First-principles data

Ca$_{6}$Si$_{2}$O (Fm-3m, #225) by vdW-DF-cx (remark: doubtful: the gap is so narrow that the bands may be inverted) -> harmonic average of the effective mass of holes over crystal directions 0.397 m0